DFT results

ordered BeCd0.5Zn0.5SeS in No. 5 by PET-MAD-S 1.6 (machine-learned potential) (remark: without LO-TO splitting) -> highest phonon wavenumber at q = 0 (without LO–TO splitting) 545 cm⁻¹